r2SCAN predicts that Hf3C2N in P-3m1 has a colour CIELAB (L*) of 57, a colour CIELAB (a*) of 5, a colour CIELAB (b*) of -2 and a colour CIELAB (C*) of 5. r2SCAN gives Pd6Ag3Sb in P21/m a states at Fermi level with spin-orbit coupling of 0.32 per eV per atom.